Calculated properties

Within HSE06 on r2SCAN geometries, a Ga atom (bonded to 4 O; 3.59 Å from the defect) at an O vacancy holding two H (charge +2; as one H on metal and a hydroxyl; the missing O was bonded to 1 In, 1 Ga and 1 Zn; nearest metals Ga at 2.1 Å, Zn at 2.2 Å, In at 2.7 Å, Ga at 2.8 Å and Zn at 3.1 Å) in amorphous In-Ga-Zn-O (In:Ga:Zn = 1:4:1) (remark: such values missed their lab check; a learned potential made the glass) is found to have a quadrupole coupling C_Q of ⁷¹Ga of 15.9 MHz.
Within r2SCAN+rVV10, a w-Al0.67Sc0.33N(0001) capacitor (Pt(111) electrodes, shorted, V = 0) (8 cation planes thick, ordered alloy with zigzag chains of the rarer cation, fcc Pt strained to fit the film, single domain, with In in place of all the outermost cations at its top interface, polarized toward the top interface) (remark: not checked against measurements) is found to have an out-of-plane strain in the film's middle (relative to the bulk at the same in-plane lattice) of 0.8 % and a mean out-of-plane polar cation-anion offset in the bulk of 0.50 Å.
Within HSE06 on r2SCAN geometries, an In atom (bonded to 6 O; 3.87 Å from the defect) at two interstitial H from a split H2 (charge 0; as one H on metal and a hydroxyl; the metals nearest to either H are In at 1.8 Å, Ga at 2.6 Å, In at 2.7 Å, In at 2.7 Å and In at 2.8 Å) in amorphous InGaO_x (In/Ga = 2/1) (remark: such values missed their lab check, which had only other elements; a learned potential made the glass) is found to have a quadrupole coupling C_Q of ¹¹⁵In of 179 MHz.
The Ga_Zr-N_O associate in monoclinic zirconia (charge -1, spin 1/2, on the O site with 3 Zr at a mean 2.09 Å, about C1 symmetry, nucleus: Zr with 6 O at 2.04 to 2.27 Å and 1 N at 2.20 Å, 2.2 Å from the atom with the most spin) was studied in DD-PBE0 on HSE06 geometries (remark: this charge is never the stable one; the isotropic part lacks core polarization), where its axial ⁹¹Zr hyperfine coupling b (A∥ = a + 2b) equals -1.05 MHz.
An O atom (bonded to 3 Ga; 3.87 Å from the defect) at an O vacancy holding two H (charge +2; as one H on metal and a hydroxyl; the missing O was bonded to 1 Ga and 3 Zn; nearest metals Ga at 1.6 Å, Zn at 2.1 Å, Zn at 2.1 Å, Zn at 2.6 Å and In at 3.4 Å) in amorphous In-Ga-Zn-O (In:Ga:Zn = 1:3:6) was studied in r²SCAN (remark: not checked against measurements; a learned potential made the glass; without the cell's charged background, about 0.2 eV higher per unit of positive charge; with the core hole its sign may differ), where its initial-state O 1s binding-energy shift (relative to its element's mean in the defect-free film) equals 0.77 eV and its initial-state O 1s binding-energy shift (relative to the same atom without the defect) equals 0.53 eV.
Within HSE06, the Ga_Al-Hf_Al associate in w-aluminum nitride (charge 0, spin 1/2, about C1 symmetry, nucleus: Ga with 4 N at 1.93 to 1.95 Å, part of the defect, 3.14 Å from the atom with the most spin) (remark: rough, as it's sensitive to the k-mesh; the isotropic part lacks core polarization) is found to have a principal ⁶⁹Ga hyperfine value (smallest in size) of -9.74 MHz, a principal ⁶⁹Ga hyperfine value (middle in size) of -10.8 MHz and a principal ⁶⁹Ga hyperfine value (largest in size) of -13.0 MHz.
Within rev-vdW-DF2, the reaction (CH3)2NNH2* → N(CH3)2* + NH2* on Ir(111) precovered with 1.9 (MeCp) per nm² (lateral cell area: 1.61 nm²) (remark: this method missed its lab check on clean surfaces' barriers; any barrier to entering the layer is left out) is found to have an energy of the transition state relative to the gas-phase reactant of -1.07 eV.
the gas-phase dissociation NbCl4(OtBu) → NbCl4 + OtBu was studied in r2SCAN-D4//ωB97X-D3(BJ) (remark: not checked against measurements), where its bond dissociation energy at 0 K equals 3.47 eV.
Within PBEsol ΔSCF on HSE06 geometries, an O atom (bonded to 2 Al at 1.82 to 1.83 Å and 1 Ga at 1.95 Å; 2.5 Å from the defect's centre; 1.0 Å into the amorphous Al2O3 from the interface at the Ga face (0001) of Al0.25Ga0.75N) at an O vacancy (charge +1; spin moment 1 μB; 3.0 Å into the amorphous Al2O3 from the interface at the Ga face (0001) of Al0.25Ga0.75N) in a stack of Al2O3 film on the Al0.25Ga0.75N(0001) substrate (remark: atoms' shifts narrowly missed their lab check; one small model of the interface; the glass has partly ordered; the mean of any spin-split line) is found to have a core-level O 1s binding-energy shift (relative to the mean line inside the amorphous Al2O3 without the defect) of -0.12 eV.
Within RPBE on r2SCAN geometries, the point defect Cr_i in hexagonal hafnium [P63/mmc, No. 194] (remark: not checked against measurements) is found to have a solution energy (against bulk Cr) of 2.72 eV.
Within r²SCAN, Ru2Al3 [I4/mmm] (Os2Al3-type structure, in shear on (001) along [010], other stresses relaxed) is found to have a shortest Ru-Al distance (among the unstrained crystal's neighbours, at the highest stress) of 2.45 Å, a longest Ru-Al distance (among the unstrained crystal's neighbours, at the highest stress) of 3.10 Å, a shortest Ru-Ru distance (among the unstrained crystal's neighbours, at the highest stress) of 3.39 Å, a longest Ru-Ru distance (among the unstrained crystal's neighbours, at the highest stress) of 3.39 Å, a shortest Al-Al distance (among the unstrained crystal's neighbours, at the highest stress) of 2.6 Å and a longest Al-Al distance (among the unstrained crystal's neighbours, at the highest stress) of 3.20 Å.
Within optB88-vdW//rev-vdW-DF2, CH2OH on acac-precovered Ru(10-15) (1.8 acac/nm²) (1.69 nm² cell, acac: acetylacetonate) (remark: the same calculation in rev-vdW-DF2 missed its lab check on clean surfaces; the clean surface's cell may differ in width) is found to have a change in adsorption energy from the clean surface (positive if weaker) of -0.25 eV.
an N vacancy near the interface of HfO2 on GaN(0001) (1.5 Å into the GaN from interface 1, the Ga face, (0001), of GaN against HfO2) was studied in TASK (remark: one site in one model; one charge is only metastable; the same calculation in HSE06 missed its lab check), where its transition level above valence band of GaN (-1/-2) equals 3.59 eV, its transition level above valence band of GaN (-1/-3) equals 3.48 eV and its transition level above valence band of GaN (-2/-3) equals 3.38 eV.
a regular Si-N bond near the interface of nitrided SiO2 on the polar faces of 4H-SiC (1.2 Å into the 4H-SiC from interface 2, the C face, (000-1), of 4H-SiC against nitrided SiO2, total charge 0, reaction: among the atoms of Si-N + H2O, a step that breaks O-H and forms N-H and Si-O) was studied in HISS (remark: one path at one site in one model; a more direct path may be much lower; not checked against measurements), where its forward barrier equals 0.54 eV and its reverse barrier equals 0.46 eV.
Within LAK on r2SCAN geometries, a Zn atom (bonded to 4 O; 3.90 Å from the defect) at interstitial H (charge +1; as a hydroxyl; nearest metals Zn at 2.3 Å, Zn at 2.5 Å, Zn at 2.5 Å, Zn at 2.6 Å and Zn at 2.7 Å) in amorphous GaZnO_x (Ga/Zn = 1/5) (remark: such values missed their lab check; a learned potential made the glass) is found to have a quadrupole coupling C_Q of ⁶⁷Zn of 23.8 MHz.
Within a mean-field microkinetic model on r2SCAN+rVV10//rev-vdW-DF2 (worse than guessing on published processes), thermal ALD of Ni on Ni(111) from Ni(iPr-dad)2, then NH3 (doses: 10 Pa for 2 s then 100 Pa for 10 s, with 5 s purges, iPr-dad: 1,4-diisopropyl-1,4-diazabutadiene) (remark: this model missed its lab check; the model has no sink for the precursor's carbon, so any that stays limits growth; no sign that the precursor is stable; saturation is unsure, as dense layers rebuild the surface) is found to have a highest temperature of the ALD window (scanned from 50 to 400 °C) of 400 °C.